crystal & system & method & remark & result \\
\hline
NMe2Pr adsorbed on hydroxylated α-Al2O3(0001), with 15.3 bridging OH per nm² & molecular adsorption, coverage 0.73 nm⁻² & r2SCAN+rVV10 & - & Q$_{Bader}$(adsorbate), net 0.03 e; vacuum level shift upon adsorption -0.15 eV \\
Hf(OEt)4 adsorbed on α-cristobalite SiO2(101) with 4.9 single silanols per nm² & molecular adsorption, coverage 0.61 nm⁻² & r2SCAN+rVV10 & at best metastable, as a reacted form is lower in r2SCAN+rVV10 & Q$_{Bader}$(adsorbate), net 0.06 e; vacuum level shift upon adsorption -0.24 eV \\
CH2CHCO adsorbed on Ru(0001) & - & rev-vdW-DF2 & some starts fell apart, so it may be short-lived & adsorbate net charge from Bader charge analysis -0.80 e; adsorption-induced work function shift Δφ for a surface area of 1.02 nm² per adsorbate -0.34 eV; highest unscaled harmonic adsorbate frequency ω$_{max}$ 3050 1/cm \\
IrF2 adsorbed on Ir(211) & - & rev-vdW-DF2 & some starts fell apart, so it may be short-lived & adsorbate net charge from Bader charge analysis -0.52 e; adsorption-induced work function shift Δφ for a surface area of 1.09 nm² per adsorbate 0.60 eV; highest unscaled harmonic adsorbate frequency ω$_{max}$ 582 1/cm \\
CoCp(CO) adsorbed on Si-terminated CoSi2(111) & - & rev-vdW-DF2 & - & adsorbate net charge from Bader charge analysis -0.91 e; adsorption-induced work function shift Δφ for a surface area of 1.12 nm² per adsorbate -0.28 eV; highest unscaled harmonic adsorbate frequency ω$_{max}$ 3143 1/cm \\
N$_{2}$H$_{4}$/fluorinated w-ZnO(10$\bar{1}$0) (11.9 F nm⁻²) & molecular adsorption, coverage 0.75 nm⁻² & r2SCAN+rVV10 & the surface is metastable, as it has a lower form; a bond of the surface opens & Q$_{Bader}$(adsorbate), net 0.25 e; vacuum level shift upon adsorption -1.03 eV \\
H$_{2}$ on hydroxylated β-Ga$_{2}$O$_{3}$(010) with 5.8 μ1-OH and 5.8 bridging OH per nm² & molecular adsorption, coverage 0.73 nm⁻² & r2SCAN+rVV10 & - & Q$_{Bader}$(adsorbate), net 0.01 e; vacuum level shift upon adsorption -0.02 eV \\
CH$_{4}$ on GaN(0001) terminated by a 3:1 mix of OH and H$_{2}$O on the top Ga atoms & molecular adsorption, coverage 0.95 nm⁻² & r2SCAN+rVV10 & the slab has an unscreened polarization field; the surface is metastable, as it has a lower form & Q$_{Bader}$(adsorbate), net 0.00 e; vacuum level shift upon adsorption -0.02 eV \\
Rh(CH$_{2}$CHCH$_{2}$)$_{2}$ on the (111) surface of rhodium & - & rev-vdW-DF2 & - & adsorbate net charge from Bader charge analysis -0.08 e; adsorption-induced work function shift Δφ for a surface area of 1.01 nm² per adsorbate -1.01 eV; highest unscaled harmonic adsorbate frequency ω$_{max}$ 3099 1/cm \\
F adatom on Mo(321) already carrying 16.2 Si atoms/nm² & cell cross-section 1.11 nm^2 & rev-vdW-DF2 & the surface itself rearranges & adsorbate net charge from Bader charge analysis -0.86 e; change in surface work function after adsorption 0.24 eV; highest unscaled harmonic adsorbate frequency ω$_{max}$ 622 1/cm \\
SiF$_{3}$* on Si-terminated Mo$_{5}$Si$_{3}$(110) & - & rev-vdW-DF2 & - & adsorbate net charge from Bader charge analysis -0.40 e; adsorption-induced work function shift Δφ for a surface area of 1.01 nm² per adsorbate 0.56 eV; highest unscaled harmonic adsorbate frequency ω$_{max}$ 856 1/cm \\
Zr(NMe2)4 adsorbed on bare Si(100), with buckled dimers (p(2×2)) & coverage 0.85 per nm², intact & r2SCAN+rVV10 & - & Q$_{Bader}$(adsorbate), net -0.37 e; vacuum level shift upon adsorption -1.45 eV \\